With r²SCAN+rVV10, we obtain for Sr4Sb2O in I4/mmm a V/N of 33.3 Å³ per atom. Calculations on TiGe in Pnma with r²SCAN yield a V/N of 15.9 Å³ per atom. Calculations on Fe3PtN in Pm-3m with r²SCAN yield a V/N of 11.4 Å³ per atom. Calculations on GdMg5Sb4 in P-3m1 with r²SCAN yield a V/N of 26.9 Å³ per atom.